Task: estimate the r²SCAN+U result for UBa<sub>6</sub>O<sub>8</sub> in Fm-3m, No. 225.
Answer: reflectance (450 nm) 8 %, reflectance (550 nm) 8 %, reflectance (633 nm) 4 % and reflectance (650 nm) 7 %

Q: What does r²SCAN + SOC give for AsI3 in R-3?
A: The valence spin splitting is 0.00 meV, the valence spin splitting coefficient α is 0.00 eV Å, the conduction spin splitting is 0.00 meV and the conduction spin splitting coefficient α is 0.00 eV Å.

Q: What does r²SCAN+rVV10 give for MnMg<sub>4</sub>Te<sub>4</sub>Se in I-4, No. 82?
A: The electrons per atom (filled shells, Mn 3d) is 5.3, the band centre from the valence band top (filled shells, Mn 3d) is -2.55 eV, the electrons per atom (filled shells, Te 5s) is 1.8, the band centre from the valence band top (filled shells, Te 5s) is -10.10 eV, the electrons per atom (filled shells, Te 5p) is 5.3 and the band centre from the valence band top (filled shells, Te 5p) is -1.62 eV.

Q: What does DFT-HSE06 give for IrFeCa<sub>2</sub>O<sub>6</sub> in C2/m, No. 12?
A: The calculated band gap is 0.0 eV.

Q: What does DFT-r2SCAN give for Ga<sub>9</sub>Ir<sub>3</sub>Sc<sub>2</sub> in Cmcm, No. 63?
A: The field gradient Vzz (Sc) is 0.84 ×10²¹ V/m², the field gradient's asymmetry (Sc) is 0.34, the quadrupole coupling size (Sc) is 4.45 MHz and the highest NQR line (Sc) is 0.943 MHz.

Task: estimate the DFT-HSE06 result for LaMoO4 in C2/c.
Answer: calculated least direct gap 1.45 eV

Q: What does DFT-r2SCAN give for GaAg<sub>3</sub>Ba<sub>2</sub> in Imm2, No. 44?
A: The formation energy is -0.3 eV/atom.

Task: estimate the r²SCAN+rVV10 result for C<sub>32</sub>H<sub>34</sub>N<sub>2</sub>O<sub>2</sub>S<sub>2</sub> in P-1, No. 2.
Answer: electron density of states mass 5.8 m_e, effective density of conduction states at 300 K 3.5e+20 per cm³, distance to the next conduction band 2.10 eV, hole mass 6.1 m_e, hole density of states mass 4.8 m_e and effective density of valence states at 300 K 2.7e+20 per cm³

Task: estimate the DFT-HSE06 result for Na6Mg2(CO3)4(SO4) in Fd-3.
Answer: calculated band gap 6.6 eV

Q: What does DFT-r2SCAN give for Pu<sub>2</sub>NiO<sub>8</sub> in C2/m, No. 12?
A: The sizes of spin moments (with spin-orbit coupling, Ni) is 1.52 μB, the sizes of spin moments (with spin-orbit coupling, Pu) is 1.05 μB and the net spin moment (with spin-orbit coupling) is 3.85 μB per formula unit.

Q: What does DFT-r2SCAN give for LaBa<sub>3</sub>O<sub>4</sub> in C2/m, No. 12?
A: The volume is 20 Å³/atom.

Task: estimate the DFT-r2SCAN result for BiLaO<sub>4</sub> in I4<sub>1</sub>/a, No. 88.
Answer: formation energy -2.1 eV/atom